DFT results

amorphous TiSi2O6, reaction Ti-O + H2O → Ti-OH + H-O of one molecule with one Ti-O bond, at one 1.81 Å bond picked as typical, with the attacked Ti bonded to 4 O, and the leaving O to 1 Si and 1 Ti at an angle of 155° to the bond, in the product
functional: r²SCAN+rVV10
remark: a learned potential made the glass; the attacked bond doesn't fully break
distance from the attacked Ti to the leaving O: 2.22 Å
distance from the attacked Ti to the molecule's O: 1.87 Å
distance from the molecule's O to the transferred H: 1.81 Å
distance from the leaving O to the transferred H: 0.99 Å

W2N (I41/amd), r2SCAN structure
functional: r²SCAN
remark: the lattice has imaginary phonons at 295 K in one or more functionals
mean Fermi velocity: 5.53 ×10⁵ m/s

(3 OH + 1 H2O) per 4 top Ga atoms on GaN(0001), (dimethylamino)trimethylsilane adsorbed, A = 1.05 nm² per cell
functional: transition-state theory on r²SCAN+rVV10
remark: not checked against measurements; the polar slab has an unscreened field; the slab has a lower form
Arrhenius activation energy of molecular desorption (250 °C): 0.57 eV
log10 of the prefactor of molecular desorption in s⁻¹ (250 °C): 17.9
log10 of the rate constant of molecular desorption in s⁻¹ (150 °C): 11.1
log10 of the rate constant of molecular desorption in s⁻¹ (250 °C): 12.4

bare Mo(110), surface Mo atom (bonded to 10 Mo, and to N of the adsorbate; 0.1 Å above the adsorbate-free surface's top heavy atom) beside intact adsorbed SiMe3(NHSiMe3), coverage 0.89 per nm²
functional: PBEsol ΔSCF on r²SCAN+rVV10 geometries
remark: its lab check passed, but had no case like this
core-level Mo 3d5/2 binding energy (from the Fermi level, calibrated to one measured line): 227.80 eV
core-level Mo 3d5/2 binding-energy shift (relative to the substrate's own line): -0.09 eV

W (110), bare, inhibitor layer of 2,2,6,6-tetramethyl-3,5-heptanedione (enol) (bound by Hthd → C11H19O2* + ½ H2), A = 1.48 nm² per cell
functional: rev-vdW-DF2//r²SCAN+rVV10
remark: r2SCAN+rVV10 missed its lab check on layers' densities and losses; this form may be reached only by further steps
saturation coverage (until sites run out or further molecules gain over 2.0 eV less than the first): 1.3 molecules per nm²

amorphous In-Zn oxide (In:Zn = 1:2), O atom (bonded to 3 In and 1 Zn; 2.60 Å from the defect) at an O vacancy holding one H (charge -1; as H on metal; the missing O was bonded to 4 In; nearest metals In at 1.9 Å, In at 2.2 Å, In at 2.3 Å, In at 2.7 Å and Zn at 2.9 Å)
functional: r²SCAN
remark: such values missed their lab check; a learned potential made the glass; it may ionize in a larger cell; metals trap two of the electrons, and in HSE06 such forms are almost never as stable as charge +1
quadrupole coupling C_Q of ¹⁷O: 2.16 MHz
field-gradient asymmetry η: 0.22

aqueous conversion of [Co(C6H4NO2)(H2O)4]⁺ (octahedral, quartet, ligand bound by 1 carboxyl O and 1 ring N) to [Co(C6H4NO2)(H2O)3]⁺ (trigonal bipyramidal, quartet, ligand bound by 1 carboxyl O and 1 ring N), balanced by liquid water; ligand, in any protonation state: picolinate
functional: LC-ωPBE-D3(BJ)/SMD//B3LYP-D4 with no outer waters
remark: not checked against measurements
standard Gibbs energy change at 25 °C: 12.8 kJ/mol

I41/amd TiO2 (anatase) as a freestanding (100) slab 8 cation layers thick, 2×1 cell, with 4 × (O replaced by 2 F) on each face per 72 Å² cell
functional: one-shot HSE06 on r²SCAN+rVV10 orbitals and geometries
remark: not checked against measurements; these methods wrongly put other TiO2 phases below rutile
energy relative to the bulk rutile (P42/mnm) phase and free HF and H2O at 0 K: -248.9 meV per cation
energy of the crystal that it was cut from relative to the bulk rutile (P42/mnm) phase: -90.5 meV per cation

low-density non-crystalline InGaZnO4 (mass density 5.53 g/cm³), O atom (bonded to 3 In; 3.44 Å from the defect) at interstitial H (charge -1; as a hydroxyl; nearest metals Ga at 2.4 Å, In at 2.8 Å, In at 2.8 Å, Ga at 2.9 Å and Zn at 2.9 Å)
functional: r²SCAN
remark: such values missed their lab check; a learned potential made the glass; it may ionize in a larger cell; metals trap two of the electrons, and in HSE06 such forms are almost never as stable as charge +1; includes a lasting rearrangement of the glass
quadrupole coupling C_Q of ¹⁷O: 4.82 MHz
field-gradient asymmetry η: 0.56

OH-terminated α-Al2O3(0001) with 15.3 bridging OH nm⁻², band of the C-H stretch of CH3 bonded to O (one mode per cell) at the reacting site after the step O-H* + Hf(OMe)4 → O-Hf(OMe)3* + MeOH, in-plane cell area of 1.4 nm²
functional: rev-vdW-DF2
remark: such values missed their lab check in r2SCAN+rVV10; the product may have lower forms
harmonic wavenumber: 2894 cm-1

a shorted capacitor of wurtzite AlN (0001) between TiN(110) electrodes, 8 cation planes thick, rock-salt TiN strained to fit the film, abrupt single-domain model, at the interface that the polarization points away from
functional: r²SCAN+rVV10
remark: not checked against measurements; the electrode is strained by up to 6.0%
distance from the film's outermost cations to the electrode's first plane: 2.63 Å
buckling of the electrode's first plane: 0.43 Å
Bader charge of the nearer half of the electrode: 4.09 e/nm²
mean Bader charge of the film's outermost N: -2.20 e
greatest height of the film's N beyond its outermost cations: 0.80 Å

gallium zinc oxide (amorphous, 5 Ga per 1 Zn), O atom (bonded to 3 Ga; 2.63 Å from the defect) at interstitial H (charge -1; as H on metal; nearest metals Ga at 1.5 Å, Ga at 1.8 Å, Ga at 3.0 Å, Ga at 3.1 Å and Ga at 3.2 Å)
functional: r²SCAN
remark: not checked against measurements; a learned potential made the glass; usually not the lowest form at this charge; without the cell's charged background, about 0.2 eV higher per unit of positive charge; with the core hole its sign may differ
initial-state O 1s binding-energy shift (relative to its element's mean in the defect-free film): -0.14 eV
initial-state O 1s binding-energy shift (relative to the same atom without the defect): -0.02 eV